Calculated properties

trigonal tantalum chromium carbide TaCrC in P3m1, under biaxial strain of +1.5% in the (112̄0) plane, other dimensions fixed by r2SCAN meta-GGA -> average nearest-neighbor distance ⟨dNN⟩ 2.052 Å, shortest center-to-vertex distance in the Cr coordination polyhedron 1.992 Å, longest Cr bond length in the first coordination shell 2.012 Å
cubic intermetallic Mn₂CoIn in F4̄3m, under biaxial strain of -1.5% in the (111) plane, other dimensions fixed by r2SCAN meta-GGA (remark: not the ground state) -> average nearest-neighbor distance ⟨dNN⟩ 2.631 Å, shortest center-to-vertex distance in the In coordination polyhedron 2.641 Å, longest In bond length in the first coordination shell 2.657 Å
1T-vanadium ditelluride, +2.25% [11̄00]/[112̄0] shear strain by r2SCAN+D3(BJ) -> average nearest-neighbor distance ⟨dNN⟩ 2.693 Å, shortest center-to-vertex distance in the V coordination polyhedron 2.693 Å, longest V bond length in the first coordination shell 2.720 Å
Sr2LaNi in P4mm, on the lattice of Ca2LaNi by r2SCAN meta-GGA -> average nearest-neighbor distance ⟨dNN⟩ 3.128 Å, average distance from the Sr site to its first coordination shell 3.752 Å
cubic K₂TiTeO₆ in Fm3̄m, fixed K₂HfTeO₆ cell by r2SCAN meta-GGA -> average nearest-neighbor distance ⟨dNN⟩ 2.149 Å, ⟨dNN⟩ (Ti site, 6-fold coordination) 2.034 Å
HfZrW2Ge2 in I4mm, on the lattice of HfZrV2Ge2 by r2SCAN meta-GGA -> average nearest-neighbor distance ⟨dNN⟩ 2.672 Å, ⟨dNN⟩ (W site, 8-fold coordination) 2.661 Å
rhombohedral AlSbO₃ in R3m by r2SCAN meta-GGA -> average nearest-neighbor distance ⟨dNN⟩ 1.891 Å, unit-cell edge length a 5.387 Å, c 6.771 Å, ⟨dNN⟩ (Al site, 6-fold coordination) 1.939 Å
rhombohedral Co₄P₄SeS₃ in R3, under biaxial strain of +2.4% in the (101̄0) plane, other dimensions fixed by r2SCAN meta-GGA -> average nearest-neighbor distance ⟨dNN⟩ 2.217 Å, shortest center-to-vertex distance in the Co coordination polyhedron 2.229 Å, longest Co bond length in the first coordination shell 2.373 Å
tetragonal La₂Mn₂O₃S₂ in I4/mmm, fixed La₂Fe₂O₃S₂ cell by r2SCAN meta-GGA -> average nearest-neighbor distance ⟨dNN⟩ 2.312 Å, ⟨dNN⟩ (Mn site, 2-fold coordination) 2.014 Å
cubic intermetallic Mn₂CoAl in F4̄3m, uniaxially strained by +1% along [001], zero transverse strain by r2SCAN meta-GGA -> average nearest-neighbor distance ⟨dNN⟩ 2.566 Å, shortest center-to-vertex distance in the Al coordination polyhedron 2.566 Å, longest Al bond length in the first coordination shell 2.566 Å
Mg2YPd2 in I4/mmm, on the lattice of Mg2YNi2 by r2SCAN meta-GGA -> average nearest-neighbor distance ⟨dNN⟩ 2.650 Å, average distance from the Pd site to its first coordination shell 2.522 Å
Ge2BiGaTe5 in Cm, on the lattice of Ge2BiSbTe5 by r2SCAN meta-GGA -> average nearest-neighbor distance ⟨dNN⟩ 2.743 Å, ⟨dNN⟩ (Ga site, 6-fold coordination) 2.998 Å
tetragonal barium titanium sulfide Ba₃Ti₂S₇ in I4/mmm, fixed Ba₃Hf₂S₇ cell by r2SCAN meta-GGA -> average nearest-neighbor distance ⟨dNN⟩ 2.680 Å, ⟨dNN⟩ (Ti site, 6-fold coordination) 2.479 Å
tetragonal intermetallic Ta₂V₅ in I4/mmm, fixed Ta₂Nb₅ cell by r2SCAN meta-GGA -> average nearest-neighbor distance ⟨dNN⟩ 2.822 Å, ⟨dNN⟩ (V site, 8-fold coordination) 2.815 Å
orthorhombic intermetallic Zr₂CoIr₃In₂ in C222, under biaxial strain of +3% in the (010) plane, other dimensions fixed by r2SCAN meta-GGA -> average nearest-neighbor distance ⟨dNN⟩ 2.841 Å, shortest center-to-vertex distance in the Ir coordination polyhedron 2.831 Å, longest Ir bond length in the first coordination shell 3.144 Å
Mo2IrSi3 in P4/mmm, +3% biaxial strain in the (110) plane, other dimensions held by r2SCAN meta-GGA -> average nearest-neighbor distance ⟨dNN⟩ 2.610 Å, shortest center-to-vertex distance in the Ir coordination polyhedron 2.648 Å, longest Ir bond length in the first coordination shell 2.700 Å